DFT results

Within r²SCAN, an O atom (bonded to 1 In and 2 Ga; 3.53 Å from the defect) at an O vacancy (charge 0; the missing O was bonded to 1 In and 2 Ga; nearest metals Ga at 1.6 Å, Ga at 1.8 Å, In at 2.3 Å, Zn at 2.9 Å and Zn at 3.0 Å) in amorphous InGaZnO4 (a-InGaZnO4) (remark: not checked against measurements; a learned potential made the glass; with the core hole its sign may differ) is found to have a ΔEB(O 1s, initial state) with respect to the pristine-film O average of 0.37 eV and an O 1s BE shift (initial state only, same atom, defective minus pristine) of -0.05 eV.